elementary step SiBr₂N(CH₃)₂* + * → N(CH₃)₂* + SiBr₂* on Si-terminated TiSi₂(111) in the C54 phase by rev-vdW-DF2 → TS N···Si distance (bond cleavage) 2.98 angstrom, ν‡ (magnitude of the imaginary frequency, fixed slab) 132 1/cm, net QTAIM charge on the adsorbate in the transition state -0.90 e, ΔE_ZPE‡ for the forward reaction -0.06 eV
In-Ga-O in the amorphous phase (In:Ga at. ratio 1:1), O vacancy (charge +1; the missing O was bonded to 1 In and 2 Ga; nearest metals Ga at 1.7 Å, In at 1.9 Å, Ga at 2.5 Å, Ga at 3.3 Å and In at 3.4 Å) by r²SCAN (remark: not checked against measurements; a learned potential made the glass; this form is never the stable one in HSE06) → overall ESR hyperfine broadening from In, Ga and H nuclei (standard deviation σ) 214.0 mT, overall ESR hyperfine broadening from In, Ga and H nuclei (standard deviation σ, single dominant nucleus excluded) 33.3 mT, participation ratio P of the spin distribution (~180-atom cell, whole cell = 1) 0.045
amorphous oxide with a metal composition of In:Ga:Zn = 2:2:1, O atom (bonded to 2 In and 1 Ga at 1.89 to 2.31 Å), pristine, quenched model 1 by r2SCAN with semicore states (remark: such values missed their lab check; a learned potential made the glass) → ¹⁷O quadrupole coupling constant (C_Q) -3.67 MHz
bixbyite In2O3 (space group Ia-3), Zn on In's site, charge +1, spin 1, on the In site with 6 O at a mean 2.19 Å, about C2 symmetry, nucleus: O with 3 In at 2.16 to 2.27 Å, with the most spin, mean of 2 alike by r2SCAN on HSE06 geometries (remark: a lower, rearranged state exists) → ¹⁷O quadrupolar coupling constant CQ -10.2 MHz, site spin magnetisation (Voronoi-cell integration) 0.679 electrons
the gas-phase ion-pair formation e⁻ + BH2(OSiMe3) → BH2⁺ + OSiMe3⁻ + e⁻ by r2SCAN-D4//ωB97X-D3(BJ) (remark: not checked against measurements) → thermochemical threshold at 0 K 12.01 eV
B on Si's site near the interface of SiO2 on Si(001), 3.7 Å into the Si from interface 1 by r²SCAN (remark: one site in one model; shallow levels aren't counted) → charge state stable for all Fermi levels in the Si band gap -1 e
isolated system of two neutral bismuth atoms, most stable electronic state found, E = 0 for the dissociated atoms by scalar-relativistic MP2 (remark: not checked against measurements) → V(r = 0.9 Å) 740.8 eV, V(r = 1 Å) 468.9 eV, V(r = 1.1 Å) 300.1 eV
clean tungsten (110) surface, reaction C5H7O2* + NH3 → Hacac + NH2* at a full inhibitor layer of acetylacetone (enol) (bound by Hacac → C5H7O2* + ½ H2; 2.7 per nm²), A = 1.48 nm² per cell by r2SCAN+rVV10 → dTS(H–O) of the bond formed in the reaction 1.23 angstrom, dTS(N–H) of the bond cleaved in the reaction 1.29 angstrom, smallest of the 4 scissile carbon–tungsten bond distances at the transition state 2.14 angstrom, longest of the 4 scissile C–W bond lengths in the TS geometry 2.48 angstrom, smallest of the 5 scissile oxygen–tungsten bond distances at the transition state 2.07 angstrom, longest of the 5 scissile O–W bond lengths in the TS geometry 2.81 angstrom